First-principles data

Formula & Symmetry & System & Method & Remark & Result & experimental value \\
\hline
UPt5 & F-43m & - & r2SCAN & - & calculated band-gap energy 0.00 eV & band gap = 0 eV (AuBe5 type, C15b, a metal, no gap) \\
cubic RhBe intermetallic & Pm-3m, No. 221 & (110) face & r2SCAN & - & WF 4.89 eV & - \\
ScTa4C5 & I4/m & - & r2SCAN & - & bulk elastic modulus 307 GPa & - \\
tetragonal yttrium zirconium arsenide (YZrAs) & P4/nmm, No. 129 & - & r2SCAN & - & magnetic moment 0.19 μB per atom & - \\
Ta3Cr2Si3B & P63/mcm & dilute Cu solute & r2SCAN & - & ΔH$_{sol}$(Cu) 0.46 eV; enthalpy of dissolution per Cu atom at saturation 0.53 eV; Cu impurity relaxation volume Ω$_{rel}$ 1.0 Å3; solution enthalpy difference (at saturation minus from the element) 0.07 eV & - \\
Nb4N5 & P-3m1 & - & r2SCAN & - & E$_f$ -1.09 eV atom⁻¹ & - \\
CaSb & P-62m & - & r2SCAN & - & E$_f$ -1.10 eV atom⁻¹ & - \\
HfTlB & R-3m & - & r2SCAN & - & ρ$_{calc}$ 13.13 g/cm3; E$_{coh}$ 5.34 eV atom⁻¹; total density of states (TDOS) at E$_F$ 0.389 per eV per atom & - \\
orthorhombic magnesium gallium oxide (Mg$_5$Ga$_2$O$_8$) & Immm, No. 71 & - & HSE06 & - & calculated minimum direct band gap 4.89 eV; ρ$_{calc}$ 4.43 g/cm3 & - \\
triclinic Sr$_{16}$Zr$_7$PoO$_{32}$ & P-1, No. 2 & - & r2SCAN0 & - & volume per atom 15.4 Å³ per atom & - \\
Cs2TeBr2F4 & P-1 & - & r2SCAN & - & volume per atom 28.9 Å³ per atom & - \\
rhombohedral niobium indium carbide (Nb$_2$InC) & R-3m, No. 166 & - & r2SCAN & - & E$_f$ -0.48 eV atom⁻¹ & - \\
tetragonal SrAgTeF & P4/nmm, No. 129 & - & r2SCAN+rVV10 & - & volume per atom 22.3 Å³ per atom & - \\
tetragonal ruthenium tantalum oxide (RuTaO$_4$) & I4$_1$md, No. 109 & - & r2SCAN & - & volume per atom 11.2 Å³ per atom & - \\
trigonal tungsten carbide (W$_3$C$_2$) & P31m, No. 157 & - & r2SCAN & - & volume per atom 11.7 Å³ per atom & - \\
hexagonal cadmium aluminum boride (CdAl$_8$B$_{14}$) & P-6m2, No. 187 & - & r2SCAN & - & rigidity modulus 78 GPa; E-modulus 200 GPa & - \\
triclinic palladium hafnium zirconium oxide (PdHf$_4$Zr$_3$O$_{16}$) & P1, No. 1 & - & r2SCAN & - & E$_f$ -3.32 eV atom⁻¹ & - \\
tetragonal Ba$_2$NiScSbO$_3$ & P4/nmm, No. 129 & - & r2SCAN+rVV10 & - & ρ$_{calc}$ 6.16 g/cm3; energy relative to competing phases -16 meV atom⁻¹; E$_{coh}$ 5.65 eV atom⁻¹; total density of states (TDOS) at E$_F$ 0.27 per eV per atom & - \\
cubic bismuth oxide (Bi$_2$O$_3$) & Pa-3, No. 205 & - & HSE06 & - & calculated band-gap energy 3.79 eV & Bi2O3 (P21/c): band gap = 2.8 eV (approximate) \\
monoclinic copper scandium zirconium nitride (Cu$_4$Sc$_5$Zr$_{10}$N$_{20}$) & C2/m, No. 12 & (001) face & r2SCAN & - & WF 5.08 eV & - \\
rhombohedral Mg$_{10}$ZnO$_{10}$(OH)F(0001) & R3m, No. 160 & against: CdTe & HSE06, as a correction to r2SCAN+rVV10 & from the mean of two unlike faces & HSE06 ionisation potential (IP) 8.22 eV; electron affinity (EA) from the HSE06 hybrid functional 3.80 eV & - \\
NdGeSbO6 & P312 & - & r2SCAN & - & E$_f$ -2.33 eV atom⁻¹ & - \\
CaMg2Zr3N6 & R3m & - & r2SCAN & - & bulk elastic modulus 171 GPa & - \\
monoclinic Gd$_3$Si$_2$O$_6$Cl$_5$ & C2/m, No. 12 & - & an estimate of Ce³⁺'s light (r2SCAN+U ΔSCF and a learned potential's force constants) & - & predicted Stokes shift ΔS of the Ce³⁺ activator 0.20 eV; predicted full width at half maximum of each of the two Ce³⁺ emission sub-bands at 300 K 183 meV & - \\